YPt7Sb2 [I4/mmm, No. 139] / DFT (r2SCAN) / optical dielectric constant (real part, 633 nm) 1.3 / imaginary relative permittivity (2nk) at 633 nm 24
Pa7Te [Fm-3m, No. 225] / DFT (r2SCAN) / optical dielectric constant (real part, 633 nm) -16 / imaginary relative permittivity (2nk) at 633 nm 37
Ba4AgAu [P4/mmm] / DFT (r2SCAN) / optical dielectric constant (real part, 633 nm) -4.0 / imaginary relative permittivity (2nk) at 633 nm 4.0
hexagonal MnCoSi / DFT (r2SCAN) / optical dielectric constant (real part, 633 nm) -2.6 / imaginary relative permittivity (2nk) at 633 nm 21
Ca4Ag2O [I4/mmm] / DFT (r2SCAN) / optical dielectric constant (real part, 633 nm) -7.2 / imaginary relative permittivity (2nk) at 633 nm 7.2
Y6SbP2Te3 [C2/m, No. 12] / r2SCAN+rVV10 / optical dielectric constant (real part, 633 nm) 6.7 / imaginary relative permittivity (2nk) at 633 nm 6.5
SrNi5Si3 [Cmcm] / DFT (r2SCAN) / optical dielectric constant (real part, 633 nm) -5.1 / imaginary relative permittivity (2nk) at 633 nm 19
Ga3Sn2 [R-3m] / DFT (r2SCAN) / optical dielectric constant (real part, 633 nm) -47 / imaginary relative permittivity (2nk) at 633 nm 21
Hf6WSb2 [P-62m, No. 189] / DFT (r2SCAN) / optical dielectric constant (real part, 633 nm) 1.8 / imaginary relative permittivity (2nk) at 633 nm 21
Cu2AsTeSe2 [Cmc21] / DFT (r2SCAN) / optical dielectric constant (real part, 633 nm) 9.3 / imaginary relative permittivity (2nk) at 633 nm 9.1
Sr2Zn6Ge3 [P-62m, No. 189] / DFT (r2SCAN) / optical dielectric constant (real part, 633 nm) 16 / imaginary relative permittivity (2nk) at 633 nm 19
Mn7GaN2 [P4/mmm, No. 123] / DFT (r2SCAN) / optical dielectric constant (real part, 633 nm) 4.3 / imaginary relative permittivity (2nk) at 633 nm 17
TiV2C2 [R-3m, No. 166] / DFT (r2SCAN) / optical dielectric constant (real part, 633 nm) 1.5 / imaginary relative permittivity (2nk) at 633 nm 22
Sr2Ir4ZnGe3 [P-4m2, No. 115] / DFT (r2SCAN) / optical dielectric constant (real part, 633 nm) 2.4 / imaginary relative permittivity (2nk) at 633 nm 19
Y3Mo2N6 [I4/mmm] / DFT (r2SCAN) / optical dielectric constant (real part, 633 nm) 3.5 / imaginary relative permittivity (2nk) at 633 nm 3.7
PdAuO2 [C2/m, No. 12] / DFT (r2SCAN) / optical dielectric constant (real part, 633 nm) 6.5 / imaginary relative permittivity (2nk) at 633 nm 12
LaRuSn2 [P21/m, No. 11] / DFT (r2SCAN) / optical dielectric constant (real part, 633 nm) 7.1 / imaginary relative permittivity (2nk) at 633 nm 16
YRhCu [Cmcm, No. 63] / DFT (r2SCAN) / optical dielectric constant (real part, 633 nm) 1.1 / imaginary relative permittivity (2nk) at 633 nm 18
Nb3Mo2Rh [P4/mmm, No. 123] / DFT (r2SCAN) / optical dielectric constant (real part, 633 nm) -14 / imaginary relative permittivity (2nk) at 633 nm 44
Mg8RuPt2 [Immm, No. 71] / DFT (r2SCAN) / optical dielectric constant (real part, 633 nm) -4.0 / imaginary relative permittivity (2nk) at 633 nm 18
WNi2Rh [I-4m2] / DFT (r2SCAN) / optical dielectric constant (real part, 633 nm) 11 / imaginary relative permittivity (2nk) at 633 nm 36
Hf3Rh4Zn [P4/mmm] / DFT (r2SCAN) / optical dielectric constant (real part, 633 nm) 2.7 / imaginary relative permittivity (2nk) at 633 nm 10
Ni2ZnSi2 [P-3m1, No. 164] / DFT (r2SCAN) / optical dielectric constant (real part, 633 nm) 7.4 / imaginary relative permittivity (2nk) at 633 nm 17
Sc2Ni9Cu [P4/mmm, No. 123] / DFT (r2SCAN) / optical dielectric constant (real part, 633 nm) -6.9 / imaginary relative permittivity (2nk) at 633 nm 26
BaAgSi2 [Cmcm, No. 63] / DFT (r2SCAN) / optical dielectric constant (real part, 633 nm) 2.1 / imaginary relative permittivity (2nk) at 633 nm 13
Sm3TlC [Pm-3m] / DFT (r2SCAN) / optical dielectric constant (real part, 633 nm) 8.2 / imaginary relative permittivity (2nk) at 633 nm 19
Ho2Ni2Al [Immm] / DFT (r2SCAN) / optical dielectric constant (real part, 633 nm) -1.8 / imaginary relative permittivity (2nk) at 633 nm 19
LiYPtGe2 [I-4m2, No. 119] / DFT (r2SCAN) / optical dielectric constant (real part, 633 nm) 3.3 / imaginary relative permittivity (2nk) at 633 nm 13
Zr2Ni2Ga [Immm] / DFT (r2SCAN) / optical dielectric constant (real part, 633 nm) -3.8 / imaginary relative permittivity (2nk) at 633 nm 18
CrPd4PtP [P4/mmm, No. 123] / DFT (r2SCAN) / optical dielectric constant (real part, 633 nm) -0.69 / imaginary relative permittivity (2nk) at 633 nm 29
DyIrIn [P-62m, No. 189] / DFT (r2SCAN) / optical dielectric constant (real part, 633 nm) -1.5 / imaginary relative permittivity (2nk) at 633 nm 14
WNi5Zn4 [P4/mmm] / DFT (r2SCAN) / optical dielectric constant (real part, 633 nm) -6.9 / imaginary relative permittivity (2nk) at 633 nm 19